Calculated properties

Q: What does r²SCAN give for Ta3ZrN4 (#187)?
A: The volume per atom is 11.1 A^3/atom.